First-principles data

Ru3Zn (space group I4/mmm, #139) / DFT-PBEsol / lowest optical phonon at the zone centre (negative if imaginary) 120.6 cm⁻¹
HfPtSSe3 (space group P3m1, #156), under biaxial strain of +4.5% in the (0001) plane / HSE06+D3 / lowest optical phonon at the zone centre (negative if imaginary) 20.95 cm⁻¹
YCu3Si2 (space group Cmmm, #65) / PET-MAD-S 1.6 (machine-learned potential) / lowest optical phonon at the zone centre (negative if imaginary) 84.24 cm⁻¹
NiAu3 (space group P4/mmm, #123), under biaxial strain of -4.5% in the (001) plane / DFT-PBEsol / lowest optical phonon at the zone centre (negative if imaginary) 55.75 cm⁻¹